* SiNHCl7 [P1]: r2SCAN+D4 enthalpy of formation -0.70 eV/atom
* Ti3Pt3CuSb2 [P3m1]: r²SCAN enthalpy of formation -0.70 eV/atom